amorphous oxide of In and Zn in the atomic ratio 1:1, 90 O atoms, defect-free, quenched sample 1
functional: r2SCAN
remark: not checked against measurements; a learned potential made the glass
O 1s XPS binding energy shift from the all-O average (initial-state approximation, mean of the 9 sites bonded to 1 In and 3 Zn): 0.16 eV
initial-state contribution to the oxygen 1s binding-energy shift, averaged over the 5 atoms bonded to 4 Zn and referenced to the average of all oxygen atoms: 0.16 eV

reaction Si(OH)F2-SiH3 + HF2⁻ (Si-Si cleavage, aqueous, Si cluster model), 3 further explicit waters, etchant at 1 mol/L, associative path
functional: ωB97M-V/SMD//B3LYP-D4
remark: this method missed its lab check
electronic energy of the pre-reaction complex with respect to the separated reactants: -37.2 kJ mol⁻¹
electronic energy of the first transition state (Si–F bond formation with hydrogen transfer) with respect to the isolated reactants: -38.4 kJ mol⁻¹
relative electronic energy of the first intermediate (adduct, separated reactants = 0): -72.8 kJ mol⁻¹
electronic energy of the second transition state relative to the separated reactants (Si-F forms and 3 H transfers): -25.1 kJ/mol
Eel(INT2, adduct) − Eel(separated reactants): -88.2 kJ mol⁻¹
electronic energy of the third transition state relative to the separated reactants (Si-Si breaks): -20.1 kJ/mol

InGaZnO4 (R3m) with Y on 25% of the Zn sites (3.1×10²¹ cm⁻³), crystal with Ga and Zn in separate layers, periodic array of neutral dopants, at the undoped r2SCAN lattice, no spin-orbit coupling
functional: TASK on r2SCAN geometries
remark: not checked against measurements
Fermi energy above the conduction band edge for jellium doping of the pure host to the same electron density: 1.933 eV

(110) face of bare molybdenum, ordered monolayer of the sulfonic acid C12H26O3S (R-SO3H → RSO3* + ½ H2, R = dodecyl), 4.77 molecules per nm², 1 per cell
functional: rev-vdW-DF2
remark: this kind of calculation missed its lab check; such changes were mostly too negative
Φ_coated − Φ_uncoated: -3.09 eV

wurtzite-structure Al0.75Sc0.25N with 16.7% of its cation sites occupied by Y, (0001) film at +3% biaxial strain, one quasi-random Al28Sc12Y8N48 cell
functional: r2SCAN+rVV10
mean in-plane Born effective charge of Al (plane normal to c): 2.66 e
Z*33(Al), mean, with axis 3 along c: 2.82 e
mean in-plane Born effective charge of Y (plane normal to c): 3.19 e
Z*33(Y), mean, with axis 3 along c: 3.52 e
mean in-plane Born effective charge of Sc (plane normal to c): 2.99 e
Z*33(Sc), mean, with axis 3 along c: 3.43 e

WC-type tantalum(III) nitride, vanadium atom occupying a Ta lattice site
functional: PBEsol
remark: a doubtful electronic state; not checked against measurements
formation energy change ΔE_form for a -1.5% hydrostatic change in cell volume: -133 meV
formation energy change ΔE_form for a +1.5% hydrostatic change in cell volume: 125 meV
ΔEf at -2% biaxial strain in the (001) plane: -259 meV
ΔEf at +2% biaxial strain in the (001) plane: 202 meV
formation energy relative to the unstrained crystal at -1% strain under [100] uniaxial stress: -43 meV
formation energy relative to the unstrained crystal at +1% strain under [100] uniaxial stress: 38 meV

gaseous Mo(NCMe)2, name: bis(acetonitrile)molybdenum
functional: ωB97M-V//ωB97X-D3(BJ)
Mo 5s weight in the hole orbital created by vertical ionization: 67 %
Mo 4d weight in the hole orbital created by vertical ionization: 30 %
root-mean-square radius of the orbital emptied on vertical ionisation: 2.2 angstrom

slab model of the tetragonal ZrO2 (112) surface (P42/nmc, free-standing, 8 cation layers), indexed on a 3.6 × 3.6 × 5.2 Å cell, with 4 H2O taken up on each face per 37 Å² cell
functional: r2SCAN+rVV10
remark: not checked against measurements; it may have no barrier to the lower form; only metastable
interlayer spacing between cation layers 1 and 2 (numbered from the surface, averaged over both faces): 1.833 angstrom
interlayer spacing between cation layers 2 and 3 (numbered from the surface, averaged over both faces): 1.821 angstrom
interlayer spacing between cation layers 3 and 4 (numbered from the surface, averaged over both faces): 1.837 angstrom
interlayer spacing between cation layers 4 and 5 (numbered from the surface, averaged over both faces): 1.812 angstrom

Y-doped tetragonal (P42/nmc) HfO2 with Y on 6.25% of cation sites and compensating vacancies on 1.56% of O sites, clamped to the polar phase's (001) plane at -3% biaxial strain, in its own lowest orientation, one quasi-random Hf30Y2O63 cell
functional: LDA
remark: the same calculation in r2SCAN+rVV10 missed its lab check
εr^S (static, mean): 33.7
zero-frequency relative permittivity along the film normal at constant strain, with the tetrad axis parallel to the normal: 20.6
lowest principal clamped static permittivity ε^S: 20.5
intermediate principal low-frequency dielectric constant at constant strain, ionic plus electronic: 40.1
largest principal low-frequency dielectric constant, clamped (fixed strain): 40.4

an isolated pair of neutral Si and Ag atoms, lowest electronic state found, relative to the separate atoms
functional: scalar-relativistic r2SCAN
remark: not checked against measurements
two-body interaction energy at 1.8 Å separation: 0.614 eV
two-body interaction energy at 2 Å separation: -1.257 eV
two-body interaction energy at 2.2 Å separation: -1.909 eV

amorphous In2O3, O atom (bonded to 4 In; 3.44 Å from the defect) at an O vacancy (charge +2; the missing O was bonded to 3 In; nearest metals In at 2.2 Å, In at 2.6 Å, In at 2.7 Å, In at 3.4 Å and In at 3.7 Å)
functional: LAK on r2SCAN geometries
remark: such values missed their lab check; a learned potential made the glass; includes a lasting rearrangement of the glass
¹⁷O C_Q: -2.58 MHz

amorphous Zn2SiO4, reaction Zn-O + H2O → Zn-OH + H-O of one molecule with one Zn-O bond, at one 2.07 Å bond picked as typical, with the attacked Zn bonded to 5 O, and the leaving O to 1 Si and 3 Zn at angles of 96°, 117° and 121° to the bond, in the product
functional: r2SCAN+rVV10
remark: a learned potential made the glass; other bonds change too
partial charge of the attacked zinc from Bader analysis: 1.39 e
AIM charge on the departing oxygen atom: -1.50 e
partial charge (Bader) on the molecule's O: -1.30 e
Bader charge on the transferred H atom: 0.68 e